- monoclinic TiSSe (P2/m, no. 10): r2SCAN+D3(BJ) mean distance from the Ti site to its 6 nearest neighbours 2.480 Å
- monoclinic TiW3Se5Te3 (Pm, no. 6): PBE+D3(BJ) mean distance from the Ti site to its 6 nearest neighbours 2.564 Å
- monoclinic Ti3SiO8 (C2/m, no. 12): DFT-PBE mean distance from the Ti site to its 6 nearest neighbours 1.970 Å
- monoclinic W5TiN6 (C2/m, no. 12): DFT-PBEsol mean distance from the Ti site to its 6 nearest neighbours 2.093 Å
- TiSi3O8 (P2/m): DFT-PBE mean distance from the Ti site to its 6 nearest neighbours 1.944 Å
- monoclinic PtTiSe2Te2 (Pm, no. 6): PBE+D3(BJ) mean distance from the Ti site to its 6 nearest neighbours 2.656 Å
- monoclinic Ti3HfO8 (C2/m, no. 12): DFT-PBE mean distance from the Ti site to its 6 nearest neighbours 1.984 Å
- monoclinic Ti2TaN3 (Cm, no. 8): DFT-r2SCAN mean distance from the Ti site to its 6 nearest neighbours 2.173 Å
- monoclinic MoTiS4 (Pm, no. 6): PBE+D3(BJ) mean distance from the Ti site to its 6 nearest neighbours 2.418 Å